1. 6R-tantalum diselenide (space group R3m): DFT-PBE DOS near EF (about ±0.2 eV) 0.595 states/eV per atom
2. Cu2Pt(11-20) slab (space group P-3m1), 4.0 Å slab: DFT-PBEsol DOS near EF (about ±0.2 eV) 0.835 states/eV per atom
3. SnHf(001) slab (space group P213), 5.6 Å slab: DFT-PBE DOS near EF (about ±0.2 eV) 0.483 states/eV per atom
4. B2 CoFe(110) slab, 16.1 Å slab: DFT-PBE DOS near EF (about ±0.2 eV) 0.619 states/eV per atom, spin polarization near EF -55.80 %, largest on-site spin moment 2.920 μ_B
5. Ru (ruthenium metal) (space group Fm-3m), (111) slab, 17.6 Å slab: DFT (LDA) DOS near EF (about ±0.2 eV) 1.234 states/eV per atom
6. fluorite-type cobalt disilicide(110) slab (space group Fm-3m), 9.4 Å slab: DFT-PBE DOS near EF (about ±0.2 eV) 0.559 states/eV per atom
7. PbMg, (100) film, roughly 11 angstroms thick, using the ordered phase's crystallographic axes: WC DOS near EF (about ±0.2 eV) 0.456 states/eV per atom
8. AuSbTe2(11-20) slab (space group R3m), 6.2 Å slab: DFT-PBE DOS near EF (about ±0.2 eV) 0.489 states/eV per atom